Computed values

According to r2SCAN with semicore states, an O atom (bonded to 1 In and 3 Zn at 1.92 to 2.13 Å) in amorphous indium-zinc oxide (1:3 In:Zn) (no defects, quench #7) (remark: such values missed their lab check; a learned potential made the glass) has a nuclear quadrupole coupling constant C_Q of ¹⁷O of -1.95 MHz.
At the LAK on r2SCAN geometries level, an O atom (bonded to 2 Ga and 1 Zn; 3.68 Å from the defect) at an O vacancy (charge +2; the missing O was bonded to 1 Ga and 3 Zn; nearest metals Zn at 2.2 Å, Zn at 2.4 Å, Zn at 2.8 Å, Ga at 2.9 Å and Ga at 3.1 Å) in amorphous gallium-zinc oxide (1:5 Ga:Zn) (remark: such values missed their lab check; a learned potential made the glass; includes a lasting rearrangement of the glass) shows a nuclear quadrupole coupling constant C_Q of ¹⁷O of 5.15 MHz.
At the r²SCAN level, an O atom (bonded to 2 In and 1 Ga; 3.26 Å from the defect) at an O vacancy (charge +2; the missing O was bonded to 3 In; nearest metals In at 2.2 Å, In at 2.5 Å, In at 3.1 Å, Ga at 3.5 Å and In at 3.5 Å) in amorphous oxide with a metal composition of In:Ga:Zn = 3:1:1 (remark: such values missed their lab check; a learned potential made the glass) shows a nuclear quadrupole coupling constant C_Q of ¹⁷O of 4.40 MHz and an asymmetry η_Q of the quadrupole coupling tensor of 0.83.
According to LAK on r2SCAN geometries, an O atom (bonded to 2 In and 1 Ga; 3.37 Å from the defect) at interstitial H (charge -1; as a hydroxyl; nearest metals Ga at 2.3 Å, Ga at 2.5 Å, Ga at 2.5 Å, Ga at 2.6 Å and In at 3.0 Å) in amorphous indium-gallium oxide (1:2 In:Ga) (remark: such values missed their lab check; a learned potential made the glass; metals trap two of the electrons, and in HSE06 such forms are almost never as stable as charge +1; includes a lasting rearrangement of the glass) has a nuclear quadrupole coupling constant C_Q of ¹⁷O of -2.13 MHz.
At the r²SCAN level, an O atom (bonded to 2 In and 1 Ga; 3.13 Å from the defect) at an O vacancy (charge +2; the missing O was bonded to 1 In and 2 Ga; nearest metals Ga at 1.9 Å, Ga at 2.3 Å, In at 2.5 Å, In at 3.0 Å and Ga at 3.2 Å) in amorphous oxide with a metal composition of In:Ga:Zn = 2:3:1 (remark: such values missed their lab check; a learned potential made the glass) shows a nuclear quadrupole coupling constant C_Q of ¹⁷O of 5.16 MHz and an asymmetry η_Q of the quadrupole coupling tensor of 0.29.
According to LAK on r2SCAN geometries, an O atom (bonded to 2 Ga and 1 Zn; 3.50 Å from the defect) at interstitial H (charge -1; as a hydroxyl; nearest metals Zn at 2.3 Å, Ga at 2.4 Å, Ga at 2.5 Å, Zn at 2.6 Å and Ga at 3.3 Å) in amorphous Ga-Zn oxide (Ga:Zn = 2:1) (remark: such values missed their lab check; a learned potential made the glass; it may ionize in a larger cell; metals trap two of the electrons; the sign means little, as η is near 1) has a nuclear quadrupole coupling constant C_Q of ¹⁷O of 5.59 MHz.
According to LAK on r2SCAN geometries, an O atom (neighbours Ga at 1.90 Å (which has 4 O), In at 2.06 Å (4 O), In at 2.16 Å (5 O); 2.0 Å from the defect) at an O vacancy holding one H (charge -1; as H on metal; the missing O was bonded to 3 In and 1 Ga; nearest metals In at 1.9 Å, Ga at 2.1 Å, In at 2.1 Å, In at 2.6 Å and In at 3.3 Å) in amorphous indium-gallium oxide (2:1 In:Ga) (remark: such values missed their lab check; a learned potential made the glass; the structure isn't a minimum in HSE06; it may ionize in a larger cell; metals trap two of the electrons, and in HSE06 such forms are almost never as stable as charge +1; the sign means little, as η is near 1) has a nuclear quadrupole coupling constant C_Q of ¹⁷O of -4.84 MHz and an asymmetry η_Q of the quadrupole coupling tensor of 0.85.
According to LAK on r2SCAN geometries, an O atom (bonded to 1 Ga and 2 Zn; 3.46 Å from the defect) at an O vacancy (charge 0; the missing O was bonded to 1 Ga and 3 Zn; nearest metals Zn at 1.4 Å, Zn at 1.8 Å, Zn at 2.1 Å, Ga at 2.2 Å and Ga at 3.5 Å) in amorphous gallium-zinc oxide (1:1 Ga:Zn) (remark: such values missed their lab check; a learned potential made the glass) has a nuclear quadrupole coupling constant C_Q of ¹⁷O of 3.98 MHz.
According to LAK on r2SCAN geometries, an O atom (bonded to 1 In, 2 Ga and 1 Zn at 1.89 to 2.26 Å) in amorphous In-Ga-Zn oxide (In:Ga:Zn = 1:4:1) (defect-free, quenched sample 4) (remark: such values missed their lab check; a learned potential made the glass) has a nuclear quadrupole coupling constant C_Q of ¹⁷O of 2.53 MHz.
According to LAK on r2SCAN geometries, an O atom (bonded to 1 In and 3 Zn at 1.95 to 2.13 Å) in amorphous In-Ga-Zn oxide (In:Ga:Zn = 1:1:4) (defect-free, quenched sample 6) (remark: such values missed their lab check; a learned potential made the glass) has a nuclear quadrupole coupling constant C_Q of ¹⁷O of -3.29 MHz.
According to r²SCAN, an O atom (bonded to 1 In, 1 Ga and 1 Zn; 3.07 Å from the defect) at an O vacancy (charge +2; the missing O was bonded to 4 In; nearest metals In at 2.2 Å, In at 2.4 Å, In at 2.5 Å, In at 2.5 Å and In at 3.0 Å) in amorphous oxide with a metal composition of In:Ga:Zn = 3:2:1 (remark: such values missed their lab check; a learned potential made the glass) has a nuclear quadrupole coupling constant C_Q of ¹⁷O of 4.07 MHz and an asymmetry η_Q of the quadrupole coupling tensor of 0.76.
At the LAK on r2SCAN geometries level, an O atom (bonded to 2 In and 2 Zn; 2.88 Å from the defect) at an O vacancy (charge +2; the missing O was bonded to 2 In and 2 Zn; nearest metals In at 2.2 Å, Zn at 2.3 Å, Zn at 2.5 Å, In at 2.7 Å and Zn at 2.9 Å) in amorphous indium-zinc oxide (1:1 In:Zn) (remark: such values missed their lab check; a learned potential made the glass; includes a lasting rearrangement of the glass) shows a nuclear quadrupole coupling constant C_Q of ¹⁷O of -1.64 MHz.
According to LAK on r2SCAN geometries, an O atom (bonded to 3 In; 3.11 Å from the defect) at an O vacancy holding two H (charge 0; as two H on metals; the missing O was bonded to 4 In; nearest metals In at 2.2 Å, In at 2.2 Å, In at 2.2 Å, In at 2.4 Å and In at 3.7 Å) in amorphous In-Ga oxide (In:Ga = 3:1) (remark: such values missed their lab check; a learned potential made the glass) has a nuclear quadrupole coupling constant C_Q of ¹⁷O of 4.51 MHz.
At the r²SCAN level, an O atom (bonded to 3 Ga; 3.26 Å from the defect) at an O vacancy (charge +2; the missing O was bonded to 3 Ga; nearest metals Ga at 1.8 Å, Ga at 2.0 Å, Ga at 2.3 Å, Ga at 2.5 Å and Ga at 3.2 Å) in amorphous In-Ga oxide (In:Ga = 1:5) (remark: such values missed their lab check; a learned potential made the glass; includes a lasting rearrangement of the glass) shows a nuclear quadrupole coupling constant C_Q of ¹⁷O of 6.44 MHz and an asymmetry η_Q of the quadrupole coupling tensor of 0.29.
At the r²SCAN level, an O atom (bonded to 1 In, 1 Ga and 1 Zn; to 2 In, 1 Ga and 1 Zn without the defect; 1.78 Å from the defect) at interstitial H (charge -1; as a hydroxyl; nearest metals Zn at 2.5 Å, Zn at 2.6 Å, In at 2.7 Å, In at 2.8 Å and In at 3.1 Å) in amorphous In-Ga-Zn oxide (In:Ga:Zn = 1:3:6) (remark: such values missed their lab check; a learned potential made the glass; metals trap two of the electrons, and in HSE06 such forms are almost never as stable as charge +1) shows a nuclear quadrupole coupling constant C_Q of ¹⁷O of 3.80 MHz and an asymmetry η_Q of the quadrupole coupling tensor of 0.31.
At the LAK on r2SCAN geometries level, an O atom (bonded to 4 In at 2.11 to 2.21 Å) in In2O3 in the amorphous phase (no defects, quench #5) (remark: such values missed their lab check; a learned potential made the glass) shows a nuclear quadrupole coupling constant C_Q of ¹⁷O of -1.47 MHz.
According to r2SCAN with semicore states, an O atom (bonded to 2 In and 2 Zn at 1.93 to 2.26 Å) in amorphous In-Zn oxide (In:Zn = 1:2) (defect-free, quenched sample 5) (remark: such values missed their lab check; a learned potential made the glass) has a nuclear quadrupole coupling constant C_Q of ¹⁷O of 2.67 MHz.
According to LAK on r2SCAN geometries, an O atom (bonded to 2 In and 1 Ga at 1.91 to 2.41 Å) in amorphous oxide with a metal composition of In:Ga:Zn = 2:1:3 (no defects, quench #5) (remark: such values missed their lab check; a learned potential made the glass) has a nuclear quadrupole coupling constant C_Q of ¹⁷O of 5.40 MHz.
At the HSE06 on r2SCAN geometries level, an O atom (bonded to 1 Ga and 3 Zn; 3.38 Å from the defect) at an O vacancy holding one H (charge +1; as H on metal; the missing O was bonded to 1 Ga and 2 Zn; nearest metals Ga at 1.8 Å, Zn at 1.9 Å, Zn at 2.6 Å, Zn at 3.4 Å and Ga at 3.4 Å) in amorphous gallium-zinc oxide (1:2 Ga:Zn) (remark: such values missed their lab check; a learned potential made the glass) shows a nuclear quadrupole coupling constant C_Q of ¹⁷O of -1.53 MHz.
According to LAK on r2SCAN geometries, an O atom (bonded to 3 Ga; 3.05 Å from the defect) at an O vacancy with one H 2.6 Å away (charge -1; as H on metal; the missing O was bonded to 2 In and 1 Ga; the metals nearest to the vacant site are Ga at 1.6 Å, In at 1.9 Å, In at 2.0 Å, Ga at 3.6 Å and In at 3.7 Å) in amorphous indium-gallium oxide (1:1 In:Ga) (remark: such values missed their lab check; a learned potential made the glass; metals trap two of the electrons, and in HSE06 such forms are almost never as stable as charge +1) has a nuclear quadrupole coupling constant C_Q of ¹⁷O of 6.14 MHz.
At the HSE06 on r2SCAN geometries level, an O atom (bonded to 2 Ga and 1 Zn; 3.71 Å from the defect) at interstitial H (charge -1; as H on metal; nearest metals Ga at 1.6 Å, Ga at 1.6 Å, Ga at 2.9 Å, Ga at 3.0 Å and Ga at 3.3 Å) in amorphous gallium-zinc oxide (5:1 Ga:Zn) (remark: such values missed their lab check; a learned potential made the glass; usually not the lowest form at this charge) shows a nuclear quadrupole coupling constant C_Q of ¹⁷O of 6.22 MHz.
At the r²SCAN level, an O atom (bonded to 1 Ga and 2 Zn; 2.67 Å from the defect) at an O vacancy with one H 2.7 Å away (charge -1; as H on metal; the missing O was bonded to 2 In and 1 Zn; the metals nearest to the vacant site are Zn at 1.7 Å, In at 1.7 Å, In at 2.3 Å, Zn at 3.2 Å and In at 3.3 Å) in InGaZnO4 (amorphous, low density, 5.53 g/cm³) (remark: such values missed their lab check; a learned potential made the glass; metals trap two of the electrons, and in HSE06 such forms are almost never as stable as charge +1) shows a nuclear quadrupole coupling constant C_Q of ¹⁷O of 5.02 MHz and an asymmetry η_Q of the quadrupole coupling tensor of 0.38.
At the HSE06 on r2SCAN geometries level, an O atom (bonded to 2 In and 2 Zn; 3.20 Å from the defect) at an O vacancy with one H 2.6 Å away (charge -1; as H on metal; the missing O was bonded to 2 In and 2 Zn; the metals nearest to the vacant site are Zn at 1.6 Å, In at 1.9 Å, In at 2.1 Å, Zn at 2.5 Å and Zn at 3.5 Å) in amorphous oxide with a metal composition of In:Ga:Zn = 2:1:1 (remark: such values missed their lab check; a learned potential made the glass; metals trap two of the electrons, and in HSE06 such forms are almost never as stable as charge +1) shows a nuclear quadrupole coupling constant C_Q of ¹⁷O of 1.84 MHz.
At the LAK on r2SCAN geometries level, an O atom (bonded to 1 In and 2 Ga at 1.83 to 2.22 Å) in amorphous oxide with a metal composition of In:Ga:Zn = 1:3:2 (no defects, quench #8) (remark: such values missed their lab check; a learned potential made the glass) shows a nuclear quadrupole coupling constant C_Q of ¹⁷O of 4.37 MHz.